NiAgGaAl (space group F-43m, cubic)
functional: GAM
K0: 116 GPa

TiMoInC (space group P-6m2, hexagonal)
functional: PBEsol
K0: 167 GPa

SnSiO4 (space group Cmmm)
functional: r²SCAN
K0: 260 GPa

CaIrRuSi2 (space group I-4m2, tetragonal)
functional: PBEsol
K0: 142 GPa

NaAgTiF6 (space group P312, trigonal)
functional: PBEsol
K0: 27 GPa

K3Ag2AuF6 (space group C2/m)
functional: HISS+SOC
K0: 20 GPa

WV2S6 (space group R-3)
functional: rVV10
K0: 50 GPa

LiTi2C (space group R3m)
functional: PET-OMat-S (machine-learned potential)
K0: 62 GPa

NbPtGa (space group F-43m, cubic)
functional: PBEsol
K0: 184 GPa

MnFeAgAl3 (space group I4/mmm, tetragonal)
functional: PET-OMat-S (machine-learned potential)
K0: 116 GPa

HgZnS2 (space group P3m1, trigonal)
functional: PBEsol
K0: 66 GPa

Ti3Fe (space group Immm, orthorhombic)
functional: PBEsol
K0: 148 GPa